Task: estimate the HSE06 result for the complex formed by silicon on the aluminum site and carbon on the nitrogen site (Si_Al–C_N) in aluminium nitride (charge +1, spin 1/2, about Cs symmetry, nucleus: Al with 4 N at 1.88 to 1.94 Å, 2.95 Å from the atom with the most spin) (remark: the isotropic part lacks core polarization).
Answer: isotropic hyperfine parameter a for ²⁷Al 6.99 MHz and ²⁷Al dipolar hyperfine coupling b (A_∥ = a_iso + 2b) 0.36 MHz

Task: estimate the PBEsol on HSE06 geometries result for the complex formed by magnesium on the aluminum site and gallium on the aluminum site (Mg_Al–Ga_Al) in alpha-aluminum(III) oxide (charge 0, spin 1/2, about C1 symmetry, nucleus: Al with 6 O at 1.83 to 2.00 Å, 1.95 Å from the atom with the most spin) (remark: the isotropic part lacks core polarization).
Answer: isotropic hyperfine parameter a for ²⁷Al -10.7 MHz and ²⁷Al dipolar hyperfine coupling b (A_∥ = a_iso + 2b) 0.47 MHz